one adsorbed Rh atom at a B-type step (triangular microfacet) of Rh(111) with an alternating Rh–Cu step edge / PBEsol (remark: the same calculation in r2SCAN+rVV10 missed its lab check on metal adatoms; the adatom is metastable, as it's lower once it enters or rearranges the surface; the added element's arrangement is assumed) / adsorption energy at the step foot, relative to the free atom (negative = bound): -5.883 eV
corundum (Al₂O₃), Li_Al center, growth conditions chosen to minimise the dopant's formation energy, chemical potentials of -3.39 eV (Li) and -6.62 eV (Al) referenced to the elements / r2SCAN with HSE06 band edges (remark: not checked against measurements) / charge-state -2 formation energy (EF at the VB maximum): 7.78 eV / defect formation energy at mid-gap: -0.33 eV
β-Si₃N₄(0001) surface terminated with 6.0 OH nm⁻² and 6.0 NH nm⁻², reaction O-H* + Mo(C6H6)2 → O-Mo(C6H6)(C6H6·H)*, 10 Pa gas pressure, 1.50 nm² cell / transition-state theory on ωB97M-V//r2SCAN+rVV10 (remark: r2SCAN+rVV10 missed its lab check on sticking probabilities; a lower path may exist; a structure isn't fully relaxed; the slab has a lower form) / log10(r_fwd / s⁻¹) per site at 250 °C, reverse reaction neglected: -9.9
H₂O₂-induced oxidation in water of the Ge–Si linkage in a Ge(OH)₂F–SiH₃ cluster representing SiGe, stepwise oxidation mechanism, 3 additional explicit waters, etchant concentration 1 mol/L / ωB97M-V/C-PCM//B3LYP-D4 (remark: this method missed its lab check; the change with temperature is unreliable; ωB97M-V's barriers for Ge and SiGe are far above those from measured etch rates) / log10 of the Eyring rate constant per bond (s⁻¹) at 80 °C and 1 M etchant: -1.5
a shorted capacitor of wurtzite Zn0.67Mg0.33O (0001) between Al(111) electrodes, 8 cation planes thick, ordered alloy with zigzag chains of the rarer cation, fcc Al strained to fit the film, single domain, at the interface that the polarization points away from / r2SCAN+rVV10 (remark: not checked against measurements; an electrode reconstructed; an interface reacted) / number of contacts per unit area between film Mg and electrode Al atoms: 7.3 per nm² / shortest Mg(film)–Al(electrode) distance: 3.10 Å / mean contact distance d(Mg_film–Al_electrode): 3.11 Å
loss of one H atom from adsorbed CH₃N(CH₂)CH₃ to the Ru(0001) surface, leaving CH₃N(CH)CH₃* and H* / harmonic transition-state theory on r2SCAN+rVV10//rev-vdW-DF2 (remark: the same calculation in rev-vdW-DF2 missed its lab check on barriers) / log10 of the forward rate constant in s⁻¹ at 200 °C: 10.2 / log10 of the forward rate constant in s⁻¹ at 300 °C: 10.7 / log10 of the forward rate constant in s⁻¹ at 400 °C: 11.1 / log10 of the backward rate constant in site⁻¹ s⁻¹ at 300 °C and unit coverages: 7.5
first intermediate in the aqueous cleavage of the Si-O bond of SiF3-OSi(OH)2F (a cluster model of SiO2) by F⁻, 3 further explicit waters, etchant at 1 mol/L, associative path; at this point: adduct / ωB97M-V/SMD//B3LYP-D4 / Wiberg bond index of the Si–O bond to the leaving group: 0.68 / central Si atomic charge (IAO): 2.06 e / IAO charge on the leaving O: -1.03 e
the Σ11 (113)[1-10] symmetric tilt grain boundary in CsCl-type IrAl / RPBE (remark: not checked against measurements) / grain-boundary energy, γGB: 1.235 J/m^2
pristine m-ZrO₂(1̄11), ordered monolayer of the phosphonic acid C11H25O3P (R-PO(OH)2 → RPO3H* + H*, R = undecyl, H* on a surface anion), 2.25 molecules/nm², 1 per cell / BEEF-vdW on rev-vdW-DF2 geometries (remark: this kind of calculation missed its lab check; such changes were mostly too negative; protons moved, so the layer isn't quite the equation's product) / work function shift ΔΦ on coating (vacuum-level step, excluding band bending): -0.97 eV
C₂H₄(ads) → CH₂CH(ads) + H(ads) on Si-terminated tetragonal MoSi₂(112) / harmonic transition-state theory on RPBE//rev-vdW-DF2 (remark: the surface itself rearranges) / log10 of the forward rate constant in s⁻¹ at 200 °C: 0.2 / log10 of the forward rate constant in s⁻¹ at 300 °C: 2.4 / log10 of the forward rate constant in s⁻¹ at 400 °C: 4.0 / log10 of the backward rate constant in site⁻¹ s⁻¹ at 300 °C and unit coverages: 0.3 / log10 of the probability of reaction per surface impingement from the gas at 300 °C: -8.9
Si-terminated ZrSi₂(021) with one Zr atom 1.1 Å below the surface replaced by Ga, axes c < a < b, Ga relaxes off the site / BEEF-vdW on rescaled rev-vdW-DF2 geometries (remark: the same calculation in rev-vdW-DF2 missed its lab check on pure metals) / ΔE for host + GaH₃(g) → host with Ga in place of one Zr + 3/2 H₂(g) + Zr(s): 1.37 eV
solid In2(mmp)2(Me)4, molecular solid, P21/c, 2 f.u. per primitive cell / rev-vdW-DF2 / crystal density: 1.658 g cm⁻³ / length of the unique-axis lattice vector: 15.066 Å
surface reaction NH₃(ads) + Cl(ads) → NH₂(ads) + HCl(ads) on Si-terminated IrSi(011) (lattice parameters b < a < c) / r2SCAN+rVV10//rev-vdW-DF2 (remark: the same calculation in rev-vdW-DF2 missed its lab check) / ΔE‡ from the separately adsorbed reactants: 1.61 eV
Ne–La pair (neutral atoms, isolated), lowest state found, E_int/Vnn, with Vnn the nuclear repulsion energy / scalar-relativistic r2SCAN (remark: not checked against measurements; r2SCAN's free La atom has a configuration that isn't the lowest in CCSD(T)) / φ(r = 0.9 Å): 0.0152 / φ(r = 1 Å): 0.0106 / φ(r = 1.1 Å): 0.00767 / φ(r = 1.2 Å): 0.00568 / φ(r = 1.3 Å): 0.00428 / φ(r = 1.4 Å): 0.00324
pristine W(110), NH3 adsorbed on a full inhibitor layer of (dimethylamino)trimethylsilane (bound by SiMe3(NMe2) → SiC5H14N* + ½ H2; 2.0 per nm²), 1.48 nm² surface unit cell / rev-vdW-DF2//r2SCAN+rVV10 (remark: r2SCAN+rVV10 missed its lab check on layers' densities and losses; includes a rearrangement of the surface) / non-dissociative adsorption energy (negative if bound): -0.32 eV
Ca5Pb3 (P63/mcm), r2SCAN structure / r2SCAN + SOC / a-axis ρ₀λ figure of merit in the constant-mean-free-path approximation: 75.2 ×10⁻¹⁶ Ω m² / ρ₀λ product along c (constant mean free path approximation): 29.7 ×10⁻¹⁶ Ω m² / resistivity times electron mean free path (same λ for all states, from the directional mean of the conductivity): 49.8 ×10⁻¹⁶ Ω m²
amorphous SiO2 with 4.1 OH per nm², tetrakis(dimethylamido)hafnium adsorbed on a full inhibitor layer of butyl(dimethylamino)dimethylsilane (bound by SiMe2(nBu)(NMe2) + H* → SiC6H15* + C2H7N; 2.1 per nm²), 1.45 nm² cell, gas at 10 Pa / transition-state theory on optB88-vdW//r2SCAN+rVV10 (remark: not checked against measurements; one patch of a glass that a learned potential made; the slab has a lower form; with estimated vibrations) / log10 of the equilibrium fractional coverage by the intact molecule at 250 °C, ignoring reactions: -4.8
hydrogen-terminated silicon (100)-(2×1) with singly capped dimer atoms, modified by adding 0.8 × 10¹⁴ cm⁻² of HCl, recoil ejection of H from the surface, H coordinated to 1 Si of the surface, topmost atom 0.49 Å higher, H kicked straight out along the normal, lateral cell area 1.18 nm², 0 K / r2SCAN+rVV10 on r2SCAN geometries (remark: the same calculation in r2SCAN missed its lab check on differences between elements' cohesive energies) / rigid dissociation energy for loss of neutral H (no atoms relaxed): 3.52 eV
half-Heusler MgCuSb, r2SCAN-relaxed structure / LAK + Boltzmann transport with a constant mean free path (remark: the same calculation in r2SCAN missed its lab check) / 295 K ordinary Hall coeff. (low field, − for electrons, + for holes): 3.07 ×10⁻¹⁰ m³/C
pristine Cu(111), tetrakis(ethylmethylamido)hafnium adsorbed on a full inhibitor layer of butanethiol (bound by BuSH → C4H9S* + ½ H2; 6.1 per nm²), 1.48 nm² surface unit cell / r2SCAN+rVV10 / shortest H···H distance between the molecule and an inhibitor: 2.29 Å / height of the precursor Hf atom above the topmost heavy atom of the undisturbed layer: 4.6 Å / net molecular charge in the adsorbed state (Bader partitioning): 0.00 e
melt-quenched amorphous InGaZnO₄ (quench rate 3 K/ps), O atom (bonded to 1 In and 3 Zn; 3.58 Å from the defect) at an O vacancy holding one H (charge +1; as H on metal; the missing O was bonded to 1 Ga and 3 Zn; nearest metals Ga at 1.8 Å, Zn at 1.9 Å, Zn at 2.9 Å, Zn at 3.1 Å and Ga at 3.3 Å) / r2SCAN (remark: such values missed their lab check; a learned potential made the glass; includes a lasting rearrangement of the glass) / NQCC C_Q for ¹⁷O: 2.81 MHz / electric field gradient asymmetry parameter: 0.70
Sr-doped tetragonal (P42/nmc) ZrO₂ with Sr on 3.12% of cation sites and compensating vacancies on 1.56% of O sites, fully relaxed Zr₃₁SrO₆₃ supercell, one special quasi-random structure / r2SCAN+rVV10 (remark: this method missed its lab check; functionals disagree widely) / mean static k value at fixed strain: 52.5 / smallest principal static relative permittivity, strain-clamped: 21.9 / intermediate principal value of the clamped static dielectric tensor: 65.7 / highest principal static relative permittivity at constant strain: 70.0
amorphous multicomponent oxide with In, Ga and Zn cations in a mole ratio of 4:1:1, O atom (bonded to 2 In and 1 Ga; 3.63 Å from the defect) at interstitial H (charge -1; as a hydroxyl; nearest metals In at 2.4 Å, In at 2.5 Å, In at 2.8 Å, In at 2.9 Å and In at 2.9 Å) / LAK on r2SCAN geometries (remark: such values missed their lab check; a learned potential made the glass; it may ionize in a larger cell; metals trap two of the electrons, and in HSE06 such forms are almost never as stable as charge +1; includes a lasting rearrangement of the glass) / NQCC C_Q for ¹⁷O: 3.72 MHz
single Ru adatom on the Mo(110) surface whose outermost layer is one-quarter Pt / r2SCAN+rVV10 (remark: the added element's arrangement is assumed) / place-exchange energy with a surface atom: -0.386 eV
Ti(CH₃)Br₃* + H* → TiBr₃* + CH₄* on Al-terminated Al₃Ti(110) / harmonic transition-state theory on rev-vdW-DF2 (remark: this method missed its lab check on barriers) / lg(kf/s⁻¹) at 200 °C, site-normalised, unit coverages: 3.3 / lg(kf/s⁻¹) at 300 °C, site-normalised, unit coverages: 5.1 / lg(kf/s⁻¹) at 400 °C, site-normalised, unit coverages: 6.4
gas-phase ion-pair formation e⁻ + SnMe(OH) → Sn(OH)⁺ + CH3⁻ + e⁻ / PBE0-D3(BJ)//ωB97X-D3(BJ) (remark: not checked against measurements) / reaction threshold energy from thermochemistry at 0 K: 9.22 eV
elementary step Ti(N(CH₃)₂)Cl₂* → TiCl₂* + N(CH₃)₂* over γ-TiAl(110) with Al termination / rev-vdW-DF2 (remark: this method puts whole depositions too far uphill) / ΔrE for separately adsorbed species: 0.31 eV
amorphous multicomponent oxide with In, Ga and Zn cations in a mole ratio of 1:3:6, O atom (neighbours Ga at 1.81 Å (which has 4 O), Zn at 2.03 Å (5 O), Zn at 2.03 Å (5 O), In at 2.49 Å (6 O)), defect-free quenched configuration #4, spectral broadening 1 eV, measured ZnO peak used as the energy calibration standard / r2SCAN with half a core hole (remark: not checked against measurements; a learned potential made the glass) / peak absorption cross section at the oxygen K edge (1st peak out of 3): 1.09 Mb / oxygen K-edge photoabsorption cross section at peak 2 of 3: 0.83 Mb / O K-edge XANES intensity at the top of peak 3 of 3 (as a cross section): 0.99 Mb
amorphous multicomponent oxide with In, Ga and Zn cations in a mole ratio of 1:3:2, O atom (bonded to 1 In, 2 Ga and 1 Zn; 3.14 Å from the defect) at an O vacancy (charge 0; the missing O was bonded to 1 In, 1 Ga and 1 Zn; nearest metals Zn at 1.5 Å, Ga at 1.6 Å, In at 2.5 Å, Ga at 3.1 Å and Ga at 3.1 Å) / LAK on r2SCAN geometries (remark: such values missed their lab check; a learned potential made the glass) / NQCC C_Q for ¹⁷O: -2.70 MHz
short-circuited CoSi₂/o-Hf₀.₅Zr₀.₅O₂/CoSi₂ heterostructure (polar Pca2_1 phase, Si-terminated electrodes, all layers (001)-oriented), 8 cation planes thick, ordered alloy, fluorite-type CoSi2 strained to fit the film, abrupt single-domain model, polarization counted from cubic fluorite, with 1 O removed for each outermost cation at its top interface, polarized toward the top interface, at the interface that the polarization points toward / r2SCAN+rVV10 (remark: not checked against measurements; the electrode is strained by up to 5.1%; the film reconstructed here) / d_int (last cation plane of the film to first plane of the electrode): 2.16 Å / vertical buckling in the electrode's terminating layer at the interface: 0.02 Å / σ_Bader (electrode half next to the interface): -6.27 e/nm²
isolated atom of chlorine, spin-polarized, lowest-energy state found / scalar-relativistic r2SCAN / net number of unpaired spins: 1 / highest occupied orbital energy: -8.44 eV
isolated TiO₂(001) slab of 5 cation planes built from the α-PbO₂-like Pbcn phase, bare slab, Miller indices for a 4.5 × 5.5 × 4.9 Å cell / PBEsol on r2SCAN+rVV10 geometries (remark: not checked against measurements) / surface energy γ (mean of both faces): 1.23 J/m^2 / abs. face-to-face vacuum-level offset: 0.00 eV